HSE06 predicts that Hf5Nb3In4 (space group Cm) (remark: doubtful: the cell and its end members may not have kept one structure) has an energy of mixing from Nb2In and Hf2In in the Cmcm structure of 18.18 meV/atom.